Within mBEEF, the Al5Cu4Ni (1 0 1) surface in #123 (slab thickness = 11.6 Å) is found to have a work function of 4.55 eV.
A cadmium substitutional on aluminum (4-fold site) in brownmillerite dicalcium aluminate (1 in every 8 substituted) was studied in PBEsol (remark: doubtful: the moment doesn't fit the electron count, so bands are partly filled on this k-mesh), where its total magnetization of the cell equals 0.778 Bohr magnetons and its maximum site-projected spin moment equals 0.113 Bohr magnetons.
The (100) surface of LiCaBi in Pnma (11.5 Å film) was studied in r2SCAN, where its valence band maximum below the vacuum level equals 3.50 eV.
Within PBEsol, a copper substitutional on nickel (site 3 of 4) in Ni4PdPtFe6 in #99 (dopant: Cu, 12.5%) is found to have a near-Fermi-level density of states (DOS, window half-width ≈ 0.4 eV) of 0.807 states/eV per atom, a spin polarisation near the Fermi level of -46.38 %, a total magnetization of the cell of 38.17 Bohr magnetons and a maximum site-projected spin moment of 2.751 Bohr magnetons.
Within r2SCAN, a platinum substitutional on palladium (site 4 of 4) in Pd9Ti2Y in #123 (1 in every 18 substituted) is found to have a near-Fermi-level density of states (DOS, window half-width ≈ 0.4 eV) of 0.291 states/eV per atom.
Within PBEsol, a (001)-oriented slab of Ir2O2F3 (thickness ≈ 11 Å, indices referred to the ordered cell, Br substituted for the outermost F) (remark: doubtful: the cells may be in different spin or electronic states, so their differences needn't come from the stated change) is found to have a near-Fermi-level density of states (DOS, window half-width ≈ 0.2 eV) of 0.474 states/eV per atom.
Within PBEsol, S substituting for F in Fr2NaRhF6 in Fm-3m (1 in 18) (remark: doubtful) is found to have a calculated maximum gap around the Fermi energy of 0.826 eV.
Within mTASK, the hafnium(IV) nitride (10-11) surface in #166 (slab thickness = 14.6 Å) is found to have a valence band maximum below the vacuum level of 4.89 eV.
The neutral oxygen self-interstitial in Sr3GeO5 in #215 (pure-element reservoirs, 36-atom supercell) was studied in HSE06, where its formation energy E_f equals -0.15 eV.
Ba3SrSn2Te6 in P1 was studied in r2SCAN (remark: doubtful), where its electron effective mass equals 0.33 m_e.
Neutral oxygen at an interstitial site in Ga4AuRh3La2 in #115 (30 atoms/cell) was studied in SG4, where its near-Fermi-level density of states (DOS, window half-width ≈ 0.4 eV) equals 0.644 states/eV per atom.
A neutral Pd vacancy in LaPdNiSb2 in P4/nmm (30-atom cell, from the pure elements) was studied in MACE-MPA-0 (machine-learned potential), where its formation energy E_f equals 1.15 eV.
Within r2SCAN, a phosphorus substitutional on oxygen (next to 1 Cd and 3 Zn) in Zn4CdO5 in #82 (1 in every 15 substituted) is found to have a total magnetization of the cell of 1 Bohr magnetons and a maximum site-projected spin moment of 0.332 Bohr magnetons.
Within r2SCAN, the (10-10) surface of Y6MnAs2 in P-62m (13.5 Å film) is found to have a near-Fermi-level density of states (DOS, window half-width ≈ 0.2 eV) of 0.543 states/eV per atom, a spin polarisation near the Fermi level of 11.69 % and a maximum site-projected spin moment of 3.818 Bohr magnetons.
Within mBEEF, Br substituting for Se in Ag2InGaSe2Te2 in C2 (1 in 8) is found to have a calculated maximum gap around the Fermi energy of 0.534 eV and a calculated ε(lowest unoccupied) − ε(highest occupied) of 0.000 eV.
Within r2SCAN, a niobium substitutional on vanadium in CoV3 in #223 (1 in every 24 substituted) is found to have a near-Fermi-level density of states (DOS, window half-width ≈ 0.4 eV) of 0.945 states/eV per atom.
Within r2SCAN, Ba substituting for Sr in SrPdAgSi2 in I-4m2 (1 in 5) is found to have a near-Fermi-level density of states (DOS, window half-width ≈ 0.4 eV) of 0.413 states/eV per atom.
the In5Sr (10-10) surface in #191 (slab thickness = 13.4 Å) was studied in r2SCAN+rVV10, where its E_surf equals 0.80 J m⁻².
the ZnNi8Ir2 (0 0 1) surface in #12 (slab thickness = 10.9 Å) was studied in optB88-vdW, where its near-Fermi-level density of states (DOS, window half-width ≈ 0.2 eV) equals 1.548 states/eV per atom, its spin polarisation near the Fermi level equals -23.64 % and its maximum site-projected spin moment equals 0.809 Bohr magnetons.
BiPt2Y2 in #127 was studied in HSE06, where its calculated energy gap equals 0.00 eV.
The (110) surface of MgHfPtPd in F-43m (11.4 Å film) was studied in HISS (remark: doubtful), where its near-Fermi-level density of states (DOS, window half-width ≈ 0.2 eV) equals 0.454 states/eV per atom.
Within HSE06, the Ni3Ta (0001) surface in #166 (slab thickness = 6.4 Å) is found to have a work function of 4.97 eV.
Within LDA, Hf substituting for Pd in PdAl in P213 (1 in 16) is found to have a near-Fermi-level density of states (DOS, window half-width ≈ 0.4 eV) of 0.261 states/eV per atom.
A calcium substitutional on indium (11-fold site) in In3Pd2 in #164 (1 in every 18 substituted) was studied in r2SCAN, where its ΔE_sub equals -0.29 eV.
the Ga4Sc3Ge2 (10-10) surface in #189 (slab thickness = 11.9 Å) was studied in PET-MAD-S 1.6 (machine-learned potential), where its E_surf equals 0.91 J m⁻².
the NbTi3C2N2 (11-20) surface in #160 (slab thickness = 7.6 Å) was studied in r2SCAN+rVV10, where its near-Fermi-level density of states (DOS, window half-width ≈ 0.2 eV) equals 0.403 states/eV per atom.
Within PET-OMAD-S (machine-learned potential), the AlInV4C2 (11-20) surface in #187 (slab thickness = 4.4 Å) is found to have an E_surf of 2.63 J m⁻².
the Ni5RhTi6 (1 0 0) surface in #12 (slab thickness = 19.1 Å) was studied in PBEsol, where its nearest-neighbor distance averaged over all atoms equals 2.493 Å, its extent of the slab's atomic coordinates along the surface normal equals 17.15 Å and its separation of the closest pair of atoms equals 2.412 Å.
A neutral scandium vacancy defect (next to 4 Au, 4 Rh and 6 Sc) in Au2RhSc3 in #123 (pure-element reservoirs, 24-atom supercell) was studied in PET-MAD-S 1.6 (machine-learned potential), where its formation energy E_f equals 2.74 eV.
Within r2SCAN, an yttrium substitutional on barium (7-fold site) in orthorhombic barium orthosilicate (1 in every 8 substituted) is found to have a ΔE_sub of 1.69 eV.
A neutral mercury vacancy defect in RhHgF6 in #148 (32 atoms/cell) was studied in HSE06, where its calculated maximum gap around the Fermi energy equals 1.128 eV, its calculated ε(lowest unoccupied) − ε(highest occupied) equals 0.045 eV, its total magnetization of the cell equals 6 Bohr magnetons and its maximum site-projected spin moment equals 0.968 Bohr magnetons.
Within PBEsol, ScAl2N3 in I-4m2 is found to have a calculated maximum gap around the Fermi energy of 2.356 eV and a calculated ε(lowest unoccupied) − ε(highest occupied) of 2.356 eV.